First-principles data

According to ωB97M-V//ωB97X-D3(BJ), gaseous Co(SiCl3)(CO)⁻ (anion of: carbonyl(trichlorosilyl)cobalt) has a ground state multiplicity M of 2.
At the ωB97M-V//ωB97X-D3(BJ) level, gaseous IrCl4⁻ (anion of: iridium tetrachloride) shows a ground state multiplicity M of 3.
According to ωB97M-V//ωB97X-D3(BJ), gaseous Sn(iPr) (name: isopropyltin) has a ground state multiplicity M of 2.
At the ωB97M-V//ωB97X-D3(BJ) level, gaseous Hf(NMe2)3⁻ (anion of: tris(dimethylamido)hafnium) (remark: more diffuse functions might bind the anion more) shows a ground state multiplicity M of 1.
According to ωB97M-V//ωB97X-D3(BJ), gaseous ReF4⁺ (cation of: rhenium tetrafluoride) has a ground state multiplicity M of 3.
At the ωB97M-V//ωB97X-D3(BJ) level, gaseous FeS2 (name: iron disulfide) (remark: a ground state's spin is unsure; spin-contaminated) shows a ground state multiplicity M of 3.
At the ωB97M-V//PBE0-D3(BJ) level, gaseous NiCl2(C2H4) shows an electronic ground-state spin multiplicity of 3.
At the ωB97M-V//ωB97X-D3(BJ) level, gaseous RhBr3⁻ (anion of: rhodium tribromide) (remark: a ground state's spin is unsure) shows a ground state multiplicity M of 4.
At the ωB97M-V//PBE0-D3(BJ) level, gaseous GaCp shows an electronic ground-state spin multiplicity of 1.
According to ωB97M-V//ωB97X-D3(BJ), gaseous MoCl(NMe2) (name: chloro(dimethylamido)molybdenum) has a ground state multiplicity M of 5.
According to ωB97M-V//PBE0-D3(BJ), gaseous Ge(NMe2)2 has an electronic ground-state spin multiplicity of 1.
According to ωB97M-V//ωB97X-D3(BJ), gaseous SbBr⁻ (anion of: antimony monobromide) has a ground state multiplicity M of 2.
At the ωB97M-V//PBE0-D3(BJ) level, gaseous Rh(thd)(CO)2 (thd: 2,2,6,6-tetramethyl-3,5-heptanedionato) shows an electronic ground-state spin multiplicity of 1.
At the ωB97M-V//ωB97X-D3(BJ) level, gaseous OsF⁺ (cation of: osmium monofluoride) shows a ground state multiplicity M of 5.
According to ωB97M-V//ωB97X-D3(BJ), gaseous TaF3 (name: tantalum trifluoride) has a ground state multiplicity M of 1.
At the ωB97M-V//ωB97X-D3(BJ) level, gaseous WO(NMe2)⁻ (anion of: (dimethylamido)oxotungsten) (remark: a ground state's spin is unsure) shows a ground state multiplicity M of 3.